The (100) face of KNa2AsO4 (space group I-42m) (t_film = 5.7 Å) was studied in LDA, where its ionization energy equals 5.90 eV. A neutral Al interstitial in Al4Se3S (space group P3m1) (32-atom cell, from the pure elements) was studied in PBE+D3 (remark: doubtful: it includes the strain energy of another functional's geometry), where its formation energy equals 2.10 eV.